Computed values

With r2SCAN+rVV10, we obtain for wurtzite-type Al0.75Sc0.25N with magnesium substituted on 2.08% and zirconium on 2.08% of the cation sites (stress-free, one quasi-random Al34Sc12ZrMgN48 cell) an effective coordination number of Al of 4.0, an average first-shell bond length of Al of 1.902 Å, an effective coordination number of Sc of 4.0, an average first-shell bond length of Sc of 2.076 Å, an effective coordination number of Mg of 4.0 and an average first-shell bond length of Mg of 2.052 Å.
With r2SCAN+rVV10, we obtain for wurtzite AlN containing 8.33 at.% neodymium relative to total cations (stress-free, one quasi-random Al44Nd4N48 cell) an effective coordination number of Al of 4.0, an average first-shell bond length of Al of 1.902 Å, an effective coordination number of Nd of 4.1, an average first-shell bond length of Nd of 2.271 Å, an effective coordination number of N of 3.8 and an average first-shell bond length of N of 1.907 Å.
Calculations on Pca2₁ HfO2 with 12.5% Al on cation sites, compensated by vacancies on 3.12% of O sites ((111) film at -2% biaxial strain, one quasi-random Hf28Al4O62 cell) with r2SCAN+rVV10 (remark: a more distorted form of the stress-free polar phase is lower) yield an effective coordination number of Al of 4.9, an average first-shell bond length of Al of 1.881 Å, an effective coordination number of Hf of 6.4, an average first-shell bond length of Hf of 2.104 Å, an effective coordination number of O of 3.2 and an average first-shell bond length of O of 2.071 Å.
With r2SCAN+rVV10, we obtain for polar orthorhombic (Pca21) ZrO2 with Al on 6.25% of the cation sites and compensating vacancies on 1.56% of the O sites (stress-free, one quasi-random Zr30Al2O63 cell) an effective coordination number of Al of 4.9, an average first-shell bond length of Al of 1.892 Å, an effective coordination number of Zr of 6.5, an average first-shell bond length of Zr of 2.137 Å, an effective coordination number of O of 3.2 and an average first-shell bond length of O of 2.118 Å.
Calculations on In-substituted AlN in the layered hexagonal phase, kept flat, with In at 16.7% cation-site occupancy (clamped to the wurtzite phase's (0001) plane at +3% biaxial strain, one quasi-random Al40In8N48 cell) with r2SCAN+rVV10 yield an effective coordination number of Al of 3.8, an average first-shell bond length of Al of 1.891 Å, an effective coordination number of In of 4.4, an average first-shell bond length of In of 2.109 Å, an effective coordination number of N of 3.7 and an average first-shell bond length of N of 1.913 Å.
Calculations on the perovskite polymorph of SmAlO3 (stress-free, space group Pnma) with r2SCAN+rVV10 (remark: not checked against measurements) yield an effective coordination number of Al of 6, a greatest distance of any Al atom from its ideal site of 0.00 Å and a greatest distance of any O atom from its ideal site of 0.35 Å.
Calculations on antipolar orthorhombic (Pbca) HfO2 with Al on 6.25% of the cation sites and compensating vacancies on 1.56% of the O sites (clamped to the polar phase's (111) plane at -3% biaxial strain, in its own lowest orientation, one quasi-random Hf30Al2O63 cell) with r2SCAN+rVV10 yield an effective coordination number of Al of 5.5, an average first-shell bond length of Al of 1.932 Å, an effective coordination number of Hf of 6.7, an average first-shell bond length of Hf of 2.105 Å, an effective coordination number of O of 3.4 and an average first-shell bond length of O of 2.092 Å.
With r2SCAN+rVV10, we obtain for wurtzite Al0.67Sc0.33N containing 16.7 at.% lanthanum relative to total cations ((0001) film at +1% biaxial strain, one quasi-random Al24Sc16La8N48 cell) an effective coordination number of Al of 3.9, an average first-shell bond length of Al of 1.927 Å, an effective coordination number of Sc of 4.1, an average first-shell bond length of Sc of 2.120 Å, an effective coordination number of La of 4.2 and an average first-shell bond length of La of 2.385 Å.
Calculations on column-ordered La-substituted AlN (8.33% of cations, whole columns along c) in the layered hexagonal structure with the buckling fixed at zero (stress-free, Al44La4N48 cell) with r2SCAN+rVV10 yield an effective coordination number of Al of 4.7, an average first-shell bond length of Al of 1.962 Å, an effective coordination number of La of 4.5, an average first-shell bond length of La of 2.342 Å, an effective coordination number of N of 4.5 and an average first-shell bond length of N of 1.966 Å.
With r2SCAN+rVV10, we obtain for wurtzite Al0.75Sc0.25N containing 8.33 at.% boron relative to total cations ((0001) film at -3% biaxial strain, one quasi-random Al32Sc12B4N48 cell) an effective coordination number of Al of 4.0, an average first-shell bond length of Al of 1.876 Å, an effective coordination number of B of 2.9, an average first-shell bond length of B of 1.500 Å, an effective coordination number of Sc of 3.9 and an average first-shell bond length of Sc of 2.047 Å.
With r2SCAN+rVV10, we obtain for wurtzite AlN containing 8.33 at.% lutetium relative to total cations ((0001) film at 0% biaxial strain, one quasi-random Al44Lu4N48 cell) an effective coordination number of Al of 4.0, an average first-shell bond length of Al of 1.897 Å, an effective coordination number of Lu of 4.0, an average first-shell bond length of Lu of 2.136 Å, an effective coordination number of N of 3.9 and an average first-shell bond length of N of 1.905 Å.
Calculations on antipolar o-ZrO2 (Pbca) with 6.25% Al cation substitution compensated by 1.56% vacancies on the O sublattice (clamped to the polar phase's (111) plane at +1% biaxial strain, in its own lowest orientation, one quasi-random Zr30Al2O63 cell) with r2SCAN+rVV10 yield an effective coordination number of Al of 4.8, an average first-shell bond length of Al of 1.911 Å, an effective coordination number of Zr of 6.7, an average first-shell bond length of Zr of 2.153 Å, an effective coordination number of O of 3.3 and an average first-shell bond length of O of 2.133 Å.